{"formula": "BaCuScS3", "sg": "Cmcm", "xc": "r²SCAN", "energy to give off solid S [eV per S atom]": 1.68, "mass that the first step gives off as S [%]": 4.7}
{"formula": "Yb2GeS4", "sg": "P21/m, #11", "xc": "r²SCAN", "remark": "the crystal is unstable", "energy to give off solid S [eV per S atom]": 0.02}
{"formula": "SnTa2WS6", "sg": "P6322", "xc": "r²SCAN+rVV10", "remark": "the crystal is unstable", "energy to give off solid S [eV per S atom]": 1.02}
{"formula": "Sn2PbRa2S5", "sg": "P-1, #2", "xc": "r²SCAN+rVV10", "remark": "the crystal is unstable", "energy to give off solid S [eV per S atom]": 1.20}